Computed values

| compound | symmetry | system | method | result |
|---|---|---|---|---|
| orthorhombic FeNi₂Ir | No. 59 | - | r2SCAN | ε2 at 3 eV excluding the intraband (Drude) term 19; ε2 at 5 eV excluding the intraband (Drude) term 6.3 |
| monoclinic C₇H₂Ag₂O₆ | No. 15 | - | r²SCAN+rVV10 | 46 component of the elastic stiffness tensor in Voigt notation -21.9 GPa |
| hexagonal Zr₅Sn₃C | No. 193 | - | r2SCAN | 11 component of the elastic stiffness tensor in Voigt notation 223 GPa; 12 component of the elastic stiffness tensor in Voigt notation 79.9 GPa; 13 component of the elastic stiffness tensor in Voigt notation 62.0 GPa; 33 component of the elastic stiffness tensor in Voigt notation 231 GPa; 44 component of the elastic stiffness tensor in Voigt notation 76.8 GPa |
| tetragonal Cs₂OsF₆ | No. 139 | - | r2SCAN | electric field gradient Vzz at Cs -0.74 ×10²¹ V/m²; EFG asymmetry (Cs) 0.00; magnitude of e²qQ/h at the Cs site 0.062 MHz; highest NQR transition frequency for Cs 0.013 MHz |
| tetragonal ZrTa₄Ir₅ | No. 123 | - | r2SCAN | plasma energy ħω_p 6.52 eV; rms band velocity at the Fermi level 5.81 ×10⁵ m/s; product of resistivity and mean free path 7.35 ×10⁻¹⁶ Ω m²; minimum plasma frequency 5.83 eV; ħω_p (max) 6.84 eV; ρλ product along the best axis 6.47 ×10⁻¹⁶ Ω m² |
| rhombohedral BaCa₆O(PO₄)₄ | No. 166 | - | r2SCAN | average Bader charge of Ba 1.71 e; average Bader charge of Ca 1.63 e; average Bader charge of P 3.87 e; average Bader charge of O -1.59 e |
| Na6AuF12 | P-1 | - | r2SCAN | energy separation between the spin-up and spin-down valence band maxima 0.04 eV; fully spin-polarised energy range at the bottom of the conduction band 0.02 eV |
| tetragonal Ni₄InSn₆ | No. 121 | - | r2SCAN | mean Bader basin volume V_Bader of Ni 14.1 Å^3; mean Bader basin volume V_Bader of In 22.6 Å^3; mean Bader basin volume V_Bader of Sn 22.6 Å^3 |
| tetragonal ZrCu₂Al₅ | No. 139 | - | r2SCAN | plasma energy ħω_p 5.15 eV; rms band velocity at the Fermi level 7.91 ×10⁵ m/s; product of resistivity and mean free path 16.2 ×10⁻¹⁶ Ω m²; minimum plasma frequency 3.42 eV; ħω_p (max) 5.82 eV; ρλ product along the best axis 13.0 ×10⁻¹⁶ Ω m² |
| Rb3Mo10O30 | C2/m | - | r²SCAN+U | mean Bader basin volume V_Bader of Rb 26.5 Å^3; mean Bader basin volume V_Bader of Mo 9.3 Å^3; mean Bader basin volume V_Bader of O 15.0 Å^3 |
| tetragonal Au₅SnGe | No. 123 | Sn-119 Mossbauer data | r2SCAN | tin isomer shift referenced to SnO₂ or CaSnO₃ 2.46 mm/s; QS(Sn) 0.43 mm/s; electric field gradient Vzz at Sn -5.14 ×10²¹ V/m²; EFG asymmetry (Sn) 0.00 |
| orthorhombic Nb₅Ge | No. 65 | - | r2SCAN | Nb 4d contribution to N(EF) in states per eV per Nb atom 0.68; Ge 4s contribution to N(EF) in states per eV per Ge atom 0.026; Ge 4p contribution to N(EF) in states per eV per Ge atom 0.29 |
| monoclinic SrCoNpO₅ | No. 15 | - | HSE06 | calculated band gap Eg 2.50 eV |
| tetragonal Zr₂MnB₂ | No. 127 | - | r2SCAN | Zr 4d contribution to N(EF) in states per eV per Zr atom 0.81; Mn 3d contribution to N(EF) in states per eV per Mn atom 1.29; B 2p contribution to N(EF) in states per eV per B atom 0.19 |
| C8H20N2NiO6 | P21/c | - | r²SCAN+rVV10 | number of electrons in occupied 2p states per N atom 4.1; N 2p-band center vs. VBM (occupied states) -5.88 eV; number of electrons in occupied 1s states per H atom 0.6; H 1s-band center vs. VBM (occupied states) -6.36 eV; number of electrons in occupied 3d states per Ni atom 8.3; Ni 3d-band center vs. VBM (occupied states) -1.62 eV |
| orthorhombic YZr₂F₁₁ | No. 72 | - | r2SCAN | valence-band separation Ev1 − Ev2 0.00 eV |
| rhombohedral Zr₃Cr₂Mn₇ | No. 166 | - | r2SCAN | DOS at the Fermi level 0.73 per eV per atom |
| monoclinic Rb₂ScPuSe₄ | No. 10 | - | r²SCAN+rVV10 | NV (300 K) 1e+19 per cm³; splitting between the top valence band and the next same-spin band 0.29 eV; splitting between the highest spin-up and highest spin-down valence states 1.24 eV |
| Ba2SrGe2 | Immm | - | r2SCAN | optical reflectivity R at 450 nm 44 %; optical reflectivity R at 550 nm 49 %; optical reflectivity R at 633 nm 47 %; optical reflectivity R at 650 nm 47 % |
| monoclinic K₃Ce₂NpN₆ | No. 12 | - | HSE06 | calculated lowest direct bandgap 2.41 eV; calculated E_gap with SO coupling 2.21 eV; calculated lowest direct bandgap including spin-orbit interaction 2.23 eV |
| triclinic C₃₆H₃₄N₂NiO₆ | No. 2 | - | r²SCAN+rVV10 | volume per atom 9.4 Å³/atom |
| monoclinic KTl₃U₂S₆ | No. 12 | - | r²SCAN+rVV10 | electric field gradient Vzz at K 2.70 ×10²¹ V/m²; EFG asymmetry (K) 0.56; magnitude of e²qQ/h at the K site 3.93 MHz; highest NQR transition frequency for K 2.07 MHz |
| monoclinic Ba₂SrTcO₆ | No. 14 | - | r2SCAN | total magnetic moment per atom 0.10 μB/atom |
| Zr3Ru4Sn | R-3m | - | r2SCAN | average Bader charge of Zr 1.62 e; average Bader charge of Ru -1.26 e; average Bader charge of Sn 0.21 e |